Simulation summary

| Crystal | Space group | Functional | Result |
|---|---|---|---|
| Er2Al | Pnma | r²SCAN | field gradient Vzz (Al) -1.02 ×10²¹ V/m²; field gradient's asymmetry (Al) 0.53; quadrupole coupling size (Al) 3.61 MHz; highest NQR line (Al) 1.03 MHz |
| tetragonal Sc8Te | I4/mmm, No. 139 | r²SCAN | field gradient Vzz (Te) -3.96 ×10²¹ V/m²; field gradient's asymmetry (Te) 0.00 |